Compound & Space group & Case & Functional & Result \\
\hline
Al7As5Sb2 & Imm2, no. 44 & arsenic-site germanium (site 2 of 3), 10% Ge doping & HSE06 & theoretical largest eigenvalue gap in the neighborhood of the Fermi level 1.064 eV; theoretical energy gap between occupied and unoccupied states 0.000 eV \\
Nb2Mo2CN3 & P2/m & (110) surface, 5.1 Å film & PBEsol & E_surf 2.52 J/m2 \\
ordered ScSbSe1.5S1.5 & Pm, no. 6 & - & BEEF-vdW & hole eff. mass (directional harmonic avg.) 0.816 m_e; formation energy referenced to the P21/m phases of ScSbSe3 and ScSbS3 9.642 meV atom⁻¹ \\
(010)-oriented Ni5Ta2 surface & Ibam, no. 72 & slab thickness = 10.9 Å & HSE06 & DOS within ~0.2 eV of EF 0.518 states/eV per atom \\